{"formula": "Ba3Ti2PbO9", "sg": "Amm2, orthorhombic", "case": "at 8 GPa", "xc": "DFT-PBE", "lattice parameter a [Å]": 4.077, "b-axis length [Å]": 17.18, "c-axis lattice parameter [Å]": 5.722, "crystal density [g/cm3]": 7.118, "mean nearest-neighbour (NN) spacing [Å]": 2.135, "shortest Pb–neighbor distance in the first coordination shell [Å]": 2.038}
{"formula": "WMo2N3", "sg": "C2/m", "case": "+1% biaxial strain in the (001) plane", "xc": "PET-MAD-S 1.6 (machine-learned potential)", "strain energy [meV atom⁻¹]": 3.181, "avg. in-plane stress (+ = tension) [GPa]": 4.942}
{"formula": "HgZn3Te4", "sg": "P3m1, trigonal", "xc": "DFT-r2SCAN", "arithmetic mean of the Voigt and Reuss shear moduli [GPa]": 21.23, "VRH-averaged elastic modulus E [GPa]": 55.22, "elastic tensor component C11 [GPa]": 74.38, "elastic tensor component C12 [GPa]": 33.52, "elastic tensor component C13 [GPa]": 26.07}
{"formula": "Ag3Al4", "sg": "Amm2, orthorhombic", "xc": "DFT-r2SCAN", "density of electronic states g(E) within roughly 0.2 eV on either side of the Fermi level [states/eV per atom]": 0.282}
{"formula": "Ta4N", "sg": "Pm-3m", "xc": "SevenNet-0 (machine-learned potential)", "cell volume per atom [Å3/atom]": 16.1}
{"formula": "CdZn5S5Te", "sg": "P3m1, trigonal", "xc": "MACE-MPA-0 (machine-learned potential)", "remark": "without LO-TO splitting", "highest phonon wavenumber at q = 0 (without LO–TO splitting) [cm-1]": 314}
{"formula": "Pb3Si5", "sg": "C222, orthorhombic", "case": "on the lattice of Pb3Ge5", "xc": "DFT-PBEsol", "density of electronic states g(E) within roughly 0.2 eV on either side of the Fermi level [states/eV per atom]": 0.475}
{"formula": "Ge2SiC", "sg": "P3m1, trigonal", "case": "+1.5% biaxial strain in the (0001) plane", "xc": "GFN1-xTB (tight binding)", "cell volume per atom [Å3/atom]": 18.6}